Computed values

r²SCAN molecular dynamics run on (101) α-cristobalite SiO2 with an OCH3 density of 4.9 nm⁻², one impact of a neutral 50 eV Ar atom, impinging along the normal, lateral distances 2.00 Å to H raised 1.9 Å above the top and 1.51 Å to H raised 0.6 Å above the top, 0 K slab, depths referenced to the host's top atom (positive below, negative above) (remark: one trajectory, not a mean) finished: distance between the projectile and the closest atom at time 26.2 fs = 1.83 Å, distance between the projectile and the closest atom at time 30.6 fs = 2.05 Å, distance between the projectile and the closest atom at time 49 fs = 2.15 Å, distance between the projectile and the closest atom at time 68.4 fs = 1.47 Å, distance between the projectile and the closest atom at time 117.7 fs = 2.27 Å, distance between the projectile and the closest atom at time 253.4 fs = 2.66 Å
r²SCAN molecular dynamics run on non-crystalline Al2O3 with F, in reconstructed form, one impact of a neutral 15 eV Ar atom, polar angle 0°, aim offset 0.1 Å from the middle of the largest open gap between the top atoms, incoming line 0.39 Å from Al (1.4 Å below top) and 1.55 Å from O (0.9 Å below top), 0 K substrate, depths below the host's highest atom, negative above it (remark: one trajectory, not a mean; a learned potential made the glass) finished: distance between the projectile and the closest atom at time 71.8 fs = 2.81 Å, distance between the projectile and the closest atom at time 92.3 fs = 3.36 Å, distance between the projectile and the closest atom at time 114.8 fs = 3.63 Å
r²SCAN molecular dynamics run on initially clean buckled-dimer Si(100)-p(2×2) with 13.5 F atoms added per nm², one impact of a neutral 50 eV Ar atom, incident along the normal, on a line that passes 1.99 Å from F 0.9 Å above the top and 1.23 Å from F 0.2 Å below the top, slab at 0 K, depths below the host's highest atom, negative above it (remark: one trajectory, not a mean) finished: distance between the projectile and the closest atom at time 22.5 fs = 1.64 Å, distance between the projectile and the closest atom at time 27.5 fs = 1.99 Å, distance between the projectile and the closest atom at time 83.5 fs = 2.58 Å, distance between the projectile and the closest atom at time 226.3 fs = 2.74 Å, distance between the projectile and the closest atom at time 445.3 fs = 2.64 Å, distance between the projectile and the closest atom at time 697.3 fs = 2.62 Å
r²SCAN molecular dynamics run on free sheet of graphene, one impact of a neutral 25 eV Ar atom, incident along the normal, on a line that passes 0.76 Å from C at the top and 0.86 Å from C at the top, slab at 0 K, depths below the host's highest atom, negative above it (remark: one trajectory, not a mean) finished: distance between the projectile and the closest atom at time 1.2 fs = 3.41 Å, distance between the projectile and the closest atom at time 7.1 fs = 2.78 Å, distance between the projectile and the closest atom at time 13.1 fs = 2.19 Å, distance between the projectile and the closest atom at time 20 fs = 1.75 Å, distance between the projectile and the closest atom at time 23.6 fs = 1.71 Å, distance between the projectile and the closest atom at time 46.2 fs = 2.63 Å